Simulation summary

Task: estimate the r2SCAN+rVV10 result for triclinic C12H7Cl3 (space group P-1, No. 2).
Answer: electron mass (at 16° from c) 1.5 m_e and electron mass (at 19° from the normal to the bc plane) 2.2 m_e

Q: What does DFT (r2SCAN) give for Ni4PtCu15 (space group P4/mmm)?
A: The permittivity at 633 nm (ε1) is -8.0 and the permittivity at 633 nm (ε2) is 19.

Q: What does DFT (r2SCAN) give for tetragonal Sc2Si (space group P4/nmm, No. 129)?
A: The states at the Fermi level is 0.65 per eV per atom.

Q: What does DFT (r2SCAN) give for Ru2MnSi (space group P4/mmm)?
A: The wavelength (dip in reflectance) is 450 nm and the reflectance (dip in reflectance) is 48 %.